Task: estimate the a mean-field microkinetic model on rev-vdW-DF2 (worse than guessing on published processes) result for Rh growth on the Rh(111) surface by thermal ALD with Rh(EtCp)(cod)/H2O2 cycles (doses: 10 Pa for 2 s then 100 Pa for 10 s, with 5 s purges, cod: 1,5-cyclooctadiene) (remark: this model missed its lab check; the model has no sink for the precursor's carbon, so any that stays limits growth; self-limited growth, with solid C favoured).
Answer: net Rh deposition per ALD cycle at 200 °C 1.2 atoms/nm²